## anatase cell of 16 TiO2 units in which lead replaces 1 of the titanium atoms and 1 oxygen atom is missing, lowest arrangement found, stress-free, space group Pm, the ideal anatase cell's axes a ≤ b
LDA results
remark: the same calculation in r2SCAN+rVV10 missed its lab check
frequency of the soft mode polarized along a: 257 cm⁻¹
soft-mode frequency along the b axis: 44 cm⁻¹
soft phonon frequency for polarization along c: 312 cm⁻¹
fractional soft-mode contribution to ε_ion along a: 0.24
ratio of the soft-mode dielectric strength to the ionic permittivity along b: 0.19
soft-mode share of the c-axis lattice permittivity: 0.11

## gas-phase dissociative ionization e⁻ + LaHEt2 → LaHEt⁺ + C2H5 + 2 e⁻
CCSD(T)//ωB97X-D3(BJ) results
remark: not checked against measurements
0 K thermochemical limit for the reaction: 7.76 eV